First-principles data

When TiAu2 [I4/mmm, tetragonal] ((001) biaxial strain, ε = +1.6%) is calculated with LDA, the density of electronic states g(E) within roughly 0.2 eV on either side of the Fermi level is 0.704 states/eV per atom, the avg. Fermi velocity v_F is 1.527 10⁵ m/s and the largest atomic spin magnetic moment is 0.000 μB.

When hexagonal K3Bi [P63/mmc] is calculated with PBE0, the computed energy gap is 1.08 eV.

We ran PET-OMat-S (machine-learned potential) on Ir4Cd [R-3m, rhombohedral] ((0001) biaxial strain, ε = +0.75%) and found that its cell volume per atom is 15.5 Å^3/atom.

When ordered AlTe0.5Se0.5 [R3m, rhombohedral] is calculated with LDA, the cell volume per atom is 27.0 Å^3/atom.